initially bare Ge(100), with buckled dimers (p(2×2)), after adsorbing 0.8 S per nm², removal of one surface atom as GeS(g), 1.28 nm² cell by HSE06//r²SCAN+rVV10 (remark: not checked against measurements; an upper bound) → removal energy (at the easiest site found, with any ligands taken from the surface) 3.13 eV
W(110) precovered with 0.5 ML O in threefold hollow sites (2×1), with 14.2 F/nm² then adsorbed, removal of one surface atom as WF5(g), 1.13 nm² slab cell by rev-vdW-DF2//r²SCAN+rVV10 (remark: not checked against measurements; a rebuilt layer, which a real surface needn't reach; an upper bound) → removal energy (at the easiest site found, with any ligands taken from the surface) 2.43 eV
initially clean, siloxane-terminated α-quartz SiO2(0001) surface after adsorption of 2.8 HF molecules per nm², removal of one surface atom as SiF4(g), 1.44 nm² slab cell by rev-vdW-DF2//r²SCAN+rVV10 (remark: not checked against measurements; a rebuilt layer, which a real surface needn't reach; an upper bound) → removal energy (at the easiest site found, with any ligands taken from the surface) 5.76 eV
HF-adsorbed rutile SnO2(110) (surface density 7.0 HF nm⁻², no preadsorbed species), removal of one surface atom as H2O(g), 1.29 nm² slab cell by HSE06//r²SCAN+rVV10 (remark: not checked against measurements; an upper bound; sensitive to the slab's thickness) → removal energy (at the easiest site found, with any ligands taken from the surface) 0.75 eV
O-adsorbed GaAs(110) (θ = 26.6 O/nm², initially adsorbate-free surface), removal of one surface atom as Ga(g), 1.35 nm² slab cell by HSE06//r²SCAN+rVV10 (remark: not checked against measurements; a rebuilt layer, which a real surface needn't reach; an upper bound) → removal energy (at the easiest site found, with any ligands taken from the surface) 6.51 eV
initially clean Si(111)-(2×2) adatom–rest-atom surface after adsorption of 7.8 F atoms per nm², removal of one surface atom as SiF4(g), 1.53 nm² slab cell by HSE06//r²SCAN+rVV10 (remark: not checked against measurements; a rebuilt layer, which a real surface needn't reach; an upper bound) → removal energy (at the easiest site found, with any ligands taken from the surface) 1.76 eV
O/Au(111) with 4.6 O atoms nm⁻² adsorbed on the originally clean surface, removal of one surface atom as AuO(g), 0.87 nm² slab cell by rev-vdW-DF2//r²SCAN+rVV10 (remark: not checked against measurements; a rebuilt layer, which a real surface needn't reach; an upper bound) → removal energy (at the easiest site found, with any ligands taken from the surface) 3.80 eV
(10-10) surface of GaN, capped with one NH2 per top-layer Ga and one H per top-layer N, in which 6.1 NH2 per nm² have been replaced by F, removal of one surface atom as GaF3(g), 0.99 nm² slab cell by r²SCAN+rVV10 (remark: not checked against measurements; an upper bound) → removal energy (at the easiest site found, with any ligands taken from the surface) 7.24 eV
bare palladium (100) facet, removal of one surface atom as Pd(g), 1.21 nm² slab cell by RPBE//r²SCAN+rVV10 (remark: not checked against measurements; an upper bound; its electronic state is in doubt; r2SCAN+rVV10's magnetism here may be an artefact) → removal energy (at the easiest site found, with any ligands taken from the surface) 3.61 eV
Br/Nb(110) with 6.5 Br atoms nm⁻² adsorbed on the originally clean surface, removal of one surface atom as NbBr3(g), 0.92 nm² slab cell by RPBE//r²SCAN+rVV10 (remark: not checked against measurements; an upper bound) → removal energy (at the easiest site found, with any ligands taken from the surface) 6.21 eV
Cl/Co(0001) with 6.3 Cl atoms nm⁻² adsorbed on the originally clean surface, removal of one surface atom as CoCl2(g), 0.63 nm² slab cell by rev-vdW-DF2//r²SCAN+rVV10 (remark: not checked against measurements; an upper bound) → removal energy (at the easiest site found, with any ligands taken from the surface) 5.79 eV
7.5 O/nm² adsorbed on the initially bare 4H-SiC (11-20) surface, removal of one surface atom as Si(g), 1.07 nm² slab cell by RPBE//r²SCAN+rVV10 (remark: not checked against measurements; a rebuilt layer, which a real surface needn't reach; an upper bound) → removal energy (at the easiest site found, with any ligands taken from the surface) 8.40 eV